Computed values

## perovskite CaTiO3 with 4 Hf for Ti in 8 formula units, one quasi-random cell, stress-free, space group P1, pseudocubic axes a ≤ b ≤ c
r2SCAN+rVV10 results
remark: not checked against measurements
a-axis lattice constant: 3.896 Å
unit cell parameter b: 3.899 Å
lattice parameter c: 3.911 Å
V/f.u.: 59.38 Å^3
mean bridging-anion bond angle between neighbouring octahedra: 149.4 deg
largest absolute difference between a cell angle and 90°: 1.5 deg

## rutile TiO2 with 1 La for Ti and 1 Cl for O in 8 formula units, lowest arrangement found, stress-free, space group Imm2, the ideal rutile cell's axes a ≤ b
r2SCAN+rVV10 results
remark: not checked against measurements
a-axis lattice constant: 4.891 Å
unit cell parameter b: 4.891 Å
lattice parameter c: 3.054 Å
V/f.u.: 36.18 Å^3
largest absolute difference between a cell angle and 90°: 7.9 deg